Q: What does r2SCAN give for a Ga atom (bonded to 5 O; 3.88 Å from the defect) at an O vacancy (charge +2; the missing O was bonded to 1 In and 2 Ga; nearest metals Ga at 1.7 Å, Ga at 2.0 Å, In at 2.5 Å, Ga at 3.0 Å and Ga at 3.0 Å) in amorphous In-Ga-O with In:Ga = 1:2 (remark: such values missed their lab check; a learned potential made the glass)?
A: The quadrupole coupling C_Q of ⁷¹Ga is -10.2 MHz and the field-gradient asymmetry η is 0.78.

Q: What does LAK on r2SCAN geometries give for a Ga atom (with a share of the trapped electrons; neighbours O at 1.83, 1.89 and 1.90 Å; nearest metal Ga at 2.47 Å; 1.27 Å from the defect) at an O vacancy with one H 3.5 Å away (charge -1; as H on metal; the missing O was bonded to 2 Ga and 1 Zn; the metals nearest to the vacant site are Ga at 1.3 Å, Ga at 1.8 Å, Zn at 2.1 Å, Ga at 3.2 Å and Ga at 3.5 Å) in amorphous Ga-Zn-O with Ga:Zn = 2:1 (remark: such values missed their lab check; a learned potential made the glass; metals trap two of the electrons)?
A: The quadrupole coupling C_Q of ⁷¹Ga is 19.2 MHz and the field-gradient asymmetry η is 0.25.

Task: estimate the r2SCAN result for a Ga atom (bonded to 5 O; 3.96 Å from the defect) at interstitial H (charge +1; as a hydroxyl; nearest metals Ga at 2.4 Å, Ga at 2.5 Å, Ga at 2.7 Å, Ga at 3.1 Å and Ga at 3.4 Å) in amorphous Ga-Zn-O with Ga:Zn = 5:1 (remark: such values missed their lab check; a learned potential made the glass; includes a lasting rearrangement of the glass).
Answer: quadrupole coupling C_Q of ⁷¹Ga 18.0 MHz and field-gradient asymmetry η 0.56

Task: estimate the HSE06 on r2SCAN geometries result for a Ga atom (bonded to 4 O at 1.84 to 1.86 Å) (the lower in coupling of 2 such) in amorphous Ga2O3 (defect-free, quenched sample 7) (remark: such values missed their lab check; a learned potential made the glass).
Answer: quadrupole coupling C_Q of ⁷¹Ga 11.1 MHz